Simulation summary

Cu monomer on Mo(110) with a quarter of the first-layer atoms replaced by Ag; transition-state theory on PBEsol with r2SCAN+rVV10's prefactor (remark: not checked against measurements; the added element's arrangement is assumed; the prefactor is assumed, and may be tenfold off); rate per path of exchange with a surface atom (25 °C) 140 s⁻¹; rate per path of exchange with a surface atom (100 °C) 16000 s⁻¹; rate per path of exchange with a surface atom (250 °C) 3.4e+06 s⁻¹; rate per path of exchange with a surface atom (400 °C) 6.6e+07 s⁻¹
a free-standing (110) film of 6 cation layers cut from tetragonal (P42/nmc) HfO2, indexed on a 3.6 × 3.6 × 5.2 Å cell, with 2 NH3 taken up on each face per 26 Å² cell; HSE06 on r2SCAN+rVV10 geometries (remark: not checked against measurements; the film left that phase as it relaxed, and what it became depends on the search; the phase may yet survive in DFT); excess energy per surface area (mean of both faces, relative to the crystal and free NH3 at 0 K) 0.321 J/m²; energy relative to the bulk monoclinic (P21/c) phase and free NH3 at 0 K 241.4 meV per cation
amorphous SiO2 with 4.1×10¹⁴ OH/cm², trimethylindium adsorbed on a full inhibitor layer of (dimethylamino)trimethylsilane (bound by SiMe3(NMe2) + H* → SiC3H9* + C2H7N; 2.8 per nm²), less one molecule per cell,, simulation cell cross-section 1.45 nm²; transition-state theory on HSE06-D3(BJ)//r2SCAN+rVV10 (remark: not checked against measurements; one patch of a glass that a learned potential made; the slab has a lower form; with estimated vibrations); Arrhenius activation energy of molecular desorption (250 °C) 0.69 eV; log10 of the rate constant of molecular desorption in s⁻¹ (150 °C) 10.9; log10 of the rate constant of molecular desorption in s⁻¹ (250 °C) 12.5
the gas-phase reaction Ge(GeH3)Cl3 → GeCl3 + GeH3; ωB97M-V//PBE0-D3(BJ); bond dissociation enthalpy at 298 K 272.3 kJ/mol; Gibbs energy of reaction at 298 K and 1 bar 223 kJ/mol; Gibbs energy of reaction at 500 K and 1 bar 187 kJ/mol; Gibbs energy of reaction at 700 K and 1 bar 153 kJ/mol
O-site N dopant in amorphous InGaZnO (In/Ga/Zn = 1/1/4), on a fourfold-coordinated O site with Zn neighbors at 1.94, 1.99, 2.01 and 2.02 Å in the defect-free host; DFT-HSE06 (remark: a learned potential made the glass; not checked against measurements, and a related check on crystals missed; one site in one model; may include the glass's own relaxation; includes a lasting rearrangement of the glass); transition level above valence band (+1/-1) 1.66 eV
thermal ALD of Ru on Ru(0001) from Ru(dmpd)2, then O2, then CH3OH, doses: 10 Pa for 2 s then 100 Pa for 10 s then 100 Pa for 10 s, with 5 s purges, dmpd: 2,4-dimethylpentadienyl; a mean-field microkinetic model on r2SCAN+rVV10//rev-vdW-DF2 (worse than guessing on published processes) (remark: this model missed its lab check; the model has no sink for the precursor's carbon, so any that stays limits growth); lowest temperature of the ALD window (scanned from 50 to 400 °C) 250 °C
the bcc W(110) / D023 Al3Zr(114) junction, listed from the bottom up, matched at 16:2 surface cells, strained by up to 1.6%, each crystal's close-packed rows turned from the last one's by 15°; RPBE (remark: the same calculation in r2SCAN missed its lab check; an idealized interface); work of adhesion (between the lower W and the upper Al3Zr) 3.27 J/m²
*Al(N(CH3)2)3I → *Al(N(CH3)2)2I + *N(CH3)2 on Al3Ta(110) (Al-terminated); harmonic transition-state theory on optB88-vdW//rev-vdW-DF2 (remark: the same calculation in rev-vdW-DF2 missed its lab check on barriers; the barrier may be too low, as DFT didn't follow the whole path); log10 of the forward rate constant in s⁻¹ (200 °C) 10.0; log10 of the forward rate constant in s⁻¹ (300 °C) 10.5; log10 of the forward rate constant in s⁻¹ (400 °C) 10.8; log10 of the backward rate constant in s⁻¹ (300 °C, per site at unit coverages) 0.7
Cl-loss channel forming Ga(GeH3)Cl⁻ in DEA to gaseous Ga(GeH3)Cl2; ωB97M-V//ωB97X-D3(BJ) (remark: not checked against measurements); thermochemical threshold energy at 0 K 1.89 eV
gas-phase reaction MgCpCl → MgCp + Cl; a collision-limit estimate on ωB97M(2)//PBE0-D3(BJ) (remark: not checked against measurements); log10 of an upper bound on the high-pressure rate constant in s⁻¹ (200 °C) -34.3; log10 of an upper bound on the high-pressure rate constant in s⁻¹ (300 °C) -25.4; log10 of an upper bound on the high-pressure rate constant in s⁻¹ (400 °C) -19.2
wurtzite GaN (space group P63mc), Ti on Ga's site, charge 0, spin 1/2, about Cs symmetry, nucleus: N with 3 Ga at 1.93 to 1.96 Å and 1 Ti at 1.99 Å, 1.99 Å from the atom with the most spin; DFT-HSE06; isotropic ¹⁴N hyperfine coupling a -3.70 MHz; axial ¹⁴N hyperfine coupling b (A∥ = a + 2b) 0.32 MHz; quadrupole coupling eQVzz/h of ¹⁴N -1.77 MHz; field-gradient asymmetry η 0.14; net spin on the atom (in its Voronoi cell) 0.005 electrons; net s spin on the atom (in its PAW sphere) -0.001 electrons
gas-phase reaction CoBr2 + H2 → CoHBr + HBr; r2SCAN-D4//PBE0-D3(BJ) (remark: not checked against measurements); reaction enthalpy at 298 K 173.7 kJ/mol
initially clean m-ZrO2(-111) with an adsorbed HCl density of 5.3 × 10¹⁴ cm⁻², 1.33 nm^2 surface supercell; r2SCAN+rVV10 (remark: a rebuilt layer, which a real surface needn't reach); mean Bader charge before the modification (surface Zr bonded to 1 Cl of the added atoms) 2.65 e; mean Bader charge after the modification (surface Zr bonded to 1 Cl of the added atoms) 2.65 e; mean length of the intact back bonds to O before the modification (surface Zr bonded to 1 Cl of the added atoms) 2.162 Å; mean length of the intact back bonds to O after the modification (surface Zr bonded to 1 Cl of the added atoms) 2.145 Å
H/Si(001)-(2×1), band of the antisymmetric stretch of H bonded to Ge and Si (one mode per cell) at the reacting site after the step H* + H* → H2(g) (with both atoms from the first of two neighbouring top atoms that aren't dimerised (SiH-H and GeH-H); each site atom also has an outer H), supercell cross-section 2.4 nm²; r2SCAN+rVV10 (remark: the product may have lower forms); harmonic wavenumber 1487 cm-1; harmonic wavenumber with D in place of H 1053 cm-1
third intermediate in the aqueous cleavage of the Ge-O bond of GeCl3-OGeH3 (a cluster model of GeO2) by OH⁻, 3 further explicit waters, etchant at 1 mol/L, associative path; at this point: adduct; B3LYP-D4/C-PCM; Ge-O distance (bond to the leaving group) 2.023 Å
the aqueous cleavage of the Zr-O bond of Zr(OH)3-OSi(OH)3 (a cluster model of a silicate of Zr) by HCl, 3 further explicit waters, etchant at 1 mol/L, its parts already together, a path on which the metal first binds the new group; r2SCAN-D4/SMD//B3LYP-D4 (remark: this method missed its lab check; the change with temperature is unreliable; the vibrations don't confirm a saddle; the metal has fewer neighbors than in many solids, so may react far more easily than its film; the metal may hold too few waters; ωB97M-V's barriers on metals are below measured ones; forms with a further bridge, which can be much lower, were left out); log10 of the Eyring rate per bond in s⁻¹ (80 °C, 1 mol/L of preassociated etchant) 3.3